First-principles data

Si3Ge3N8 (space group Pm) by DFT-PBEsol -> energy relative to the composition-weighted average of Si3N4 and Ge3N4 in their P63/m forms 12.79 meV atom⁻¹
Pt2Ti2SiGe (space group No. 115) by GW (G0W0@PBE) -> calculated band gap E_g 1.28 eV
Fe2KAs2 (space group No. 139), (101) slab, thickness t = 7.1 Å by revPBE -> magnetization M 0.65 μ_B/atom
CoRuCu2Al8 (space group I4/mmm) by TPSS -> electronic DOS in a window of about ±0.4 eV centered on the Fermi energy 0.418 states/eV per atom